First-principles data

rocksaline MgMoN2, uniaxial ε_[11-20] = +1.6%, ε⊥ = 0; DD-r2SCANH; calculated band gap 1.10 eV
calcium scandium niobium oxide (Ca2ScNbO6) in R-3; HSE06 hybrid DFT; volume 12.3 Å³ per atom
AuCu4Ag in F-43m; PET-OMat-S (machine-learned potential); longitudinal speed of sound in a polycrystal 3.972 km/s; transverse speed of sound in a polycrystal 1.867 km/s; elastic Debye temperature 260.3 K
SnZn4Se5 in I-4m2; r2SCAN meta-GGA (remark: doubtful); mean electron mass 0.51 electron masses
ordered Cd0.75Zn0.25S0.75Te0.25 in Pm; r2SCAN meta-GGA; lattice constant a 6.831 Å; lattice constant b 4.216 Å; lattice constant c 7.246 Å; density 4.984 g/cm³; mean distance to the nearest neighbour 2.479 Å; β of the conventional cell 90.63 °
Mg3SSe2 in Immm, biaxial ε∥ = -2%, (001) plane; r2SCAN meta-GGA; energy relative to the unstrained cell 8.022 meV/atom; mean in-plane stress, positive in tension -3.355 GPa
CaCdAsH in P63mc, +1.5% [11-20] uniaxial strain; HSE06 hybrid DFT; calculated band gap 1.78 eV
GaAl6P2As5 in R3m; r2SCAN meta-GGA; energy of formation -0.63 eV per atom
Re3S2SeTe3 in Cm, at 6 GPa; rVV10 (remark: without LO-TO splitting); top optical phonon 388 cm⁻¹
BaSnF4 in Amm2; r2SCAN meta-GGA; mean electron mass 0.58 electron masses
SrAgLaIn intermetallic in P4mm; optB88-vdW (remark: doubtful); mean Fermi velocity 2.884 10⁵ m/s
magnesium potassium gallium sulfide (Mg2KGaS4) in I-42m, same cell size and shape as Mg2AgGaS4; HSE06 hybrid DFT; calculated smallest direct gap 4.313 eV
CaNiBN in P4/nmm; DFT-LDA; energy of formation -1.06 eV per atom
Ir7Sn intermetallic in Fm-3m; SOGGA; energy of formation 0.01 eV per atom
B11 TiAu, +1.6% [001] uniaxial strain; r2SCAN+SOC; density of states within about 0.2 eV of the Fermi level 0.501 states/eV per atom; mean Fermi velocity 4.399 10⁵ m/s; energy relative to the unstrained cell 1.581 meV/atom; uniaxial stress, positive in tension 1.856 GPa
rubidium tin aluminum fluoride (RbSnAlF6) in P1; DFT (PBEsol); static permittivity 17.0